Calculated properties

Calculations on SnAgBa (Imm2, orthorhombic) with r²SCAN (remark: doubtful) yield a ρ(300 K) of 56.9 micro-ohm cm.

Calculations on SrAgLiSi2 (I-4m2) (on the lattice of SrAgCuSi2) with r²SCAN yield a ρ(300 K) of 15.8 micro-ohm cm.

With r²SCAN, we obtain for ZnBa (P4/mmm, tetragonal) (constrained to the BaMg lattice) a ρ(300 K) of 54.4 micro-ohm cm.

Calculations on Zn₂Mg₂Ba (I4/mmm, tetragonal) with r²SCAN yield a ρ(300 K) of 23.3 micro-ohm cm.